* amorphous As2Se3, reaction As-Se + HF → As-F + H-Se of one molecule with one As-Se bond, at one 2.43 Å bond picked for a low product, with the attacked As bonded to 3 Se, and the leaving Se to 2 As at an angle of 88° to the bond, with the molecule beside it, before it reacts: r²SCAN+rVV10 (remark: a learned potential made the glass) Bader charge of the attacked As 0.58 e, Bader charge of the leaving Se -0.37 e, Bader charge of the molecule's F -0.82 e, Bader charge of the transferred H 0.72 e